At the DFT-LDA level, a chalcopyrite MgGeAs2(110) slab (10.6 Å film) shows an E_vac − E_VBM of 5.27 eV.
According to PET-OMat-S+D3(BJ) (machine-learned potential), Cd2As3P (C2) has a polycrystalline shear modulus in the Voigt-Reuss-Hill approximation of 18.61 GPa, a Young's modulus E in the Hill approximation of 48.53 GPa, a largest normal-mode wavenumber at the simulation cell's Brillouin-zone center of 361.8 cm^-1, a ΔH_mix relative to CdAs2 (I4122) and CdP2 (I4122) of 10.53 meV/atom, an isotropic Poisson ratio (VRH) of 0.304 and an isotropic aggregate V_P of 3.458 km s⁻¹.
At the GGA-PBEsol level, a (110) thin film of W (about 9 Å thick, with Mo for the outermost W) shows an average DOS within approximately ±0.2 eV of the Fermi level of 0.901 states/eV per atom.
At the SCAN level, a two-dimensional structure of Ga4Se3S (remark: doubtful) shows an E_vac − E_VBM of 6.25 eV.
At the GGA-PBEsol level, a VAl(11-20) slab (P-6m2, #187) (6.8 Å film) shows an average DOS within approximately ±0.2 eV of the Fermi level of 1.070 states/eV per atom.
According to MACE-MPA-0 (machine-learned potential), a neutral O-site vacancy (next to 1 Cd and 3 Ga) in Ga4CdMgO8 (F-43m, #216) (28-atom cell, from the pure elements) has an energy of formation of 4.25 eV.
According to PET-OMat-S (machine-learned potential), V2Ti4ZrHfSi8 (Cmmm, #65) has a bulk modulus of 131 GPa.
According to GGA-PBE, a two-dimensional structure of 3R-Nb2CS2 (1 layer) has an average DOS within approximately ±0.2 eV of the Fermi level of 0.290 states/eV per atom.
At the rev-vdW-DF2 level, rhombohedral BN (remark: doubtful) shows a harmonic average of the effective mass of holes over crystal directions of 0.928 m₀.
According to r²SCAN, an AlB3N2P2(010) slab (Cm, #8) (4.6 Å film) has an E_vac − E_VBM of 5.50 eV.
At the rVV10 level, Sb substituting for Pb in beta-PbO (Pbcm) (1 in 16) shows a substitutional energy of 0.58 eV.
At the GGA-PBEsol level, a Ga dopant on a Ge site in Ge3SiO8 (R-3, #148) (1 in 6) shows a theoretical largest gap near E_F of 1.807 eV and a theoretical energy gap between occupied and unoccupied states of 0.000 eV.